When an In atom (bonded to 5 O; 3.79 Å from the defect) at an O vacancy holding one H (charge +1; as H on metal; the missing O was bonded to 1 In, 1 Ga and 1 Zn; nearest metals In at 1.9 Å, Ga at 2.3 Å, Zn at 2.4 Å, In at 2.8 Å and In at 3.4 Å) in amorphous InGaZnO4 is calculated with r²SCAN (remark: not checked against measurements; a learned potential made the glass; without the cell's charged background, about 0.2 eV higher per unit of positive charge; with the core hole its sign may differ), the initial-state contribution to the In 1s binding energy shift from the average over In atoms in the defect-free film is 0.21 eV and the initial-state contribution to the In 1s binding energy shift, referenced to the same atom with no defect present is 0.18 eV.

We ran r²SCAN on an In atom (bonded to 6 O; 3.40 Å from the defect) at interstitial H (charge -1; as a hydroxyl; nearest metals In at 2.2 Å, In at 2.4 Å, In at 2.5 Å, In at 3.0 Å and In at 3.4 Å) in amorphous In$_2$O$_3$ (remark: not checked against measurements; a learned potential made the glass; it may ionize in a larger cell; metals trap two of the electrons, and in HSE06 such forms are almost never as stable as charge +1; without the cell's charged background, about 0.2 eV higher per unit of positive charge; with the core hole its sign may differ) and found that its initial-state contribution to the In 1s binding energy shift from the average over In atoms in the defect-free film is 0.18 eV and its initial-state contribution to the In 1s binding energy shift, referenced to the same atom with no defect present is 0.02 eV.